First-principles data

Formula & Case & Functional & Remark & Stable charge state q at E$_{F}$ = E$_{V}$ (amorphous La$_{2}$O$_{3}$) [e] & Stable defect charge for the Fermi level at the bottom of the conduction band of amorphous La$_{2}$O$_{3}$ [e] \\
\hline
near-interfacial V_O in an amorphous La$_{2}$O$_{3}$/HfO$_{2}$ bilayer, both layers amorphous & distance to interface 2 = 1.2 Å, in a-HfO$_{2}$, nearest neighbors 3 × Hf, 1 × La & HISS & one site in one model; shallow levels aren't counted; a lower structure may be missing & 2 & 0.00 \\